DFT results

TiC in #225, He_i, alternative low-energy site, He kicks out a host C atom and occupies its site, coordinated by 6 Ti and 4 C, 0.43 Å from the nearest ideal C position, with host C displaced off-lattice | r2SCAN+rVV10 on rescaled r2SCAN geometries (remark: not checked against measurements) | relative energy E_rel with respect to the site most favoured by r2SCAN (He with 6 Ti and 4 C neighbours, host C pushed off its lattice site, no zero-point correction): 0.08 eV
MoN in Pnma, interstitial C, another low site, C takes a site of N and pushes that atom out, C next to 1 N, host N displaced off the lattice sites, 0.52 Å from the nearest ideal N site | r2SCAN meta-GGA (remark: not checked against measurements) | E − E_min, E_min being r2SCAN's most stable C site (6 Mo neighbours, host N off its ideal sites), without zero-point correction: 0.06 eV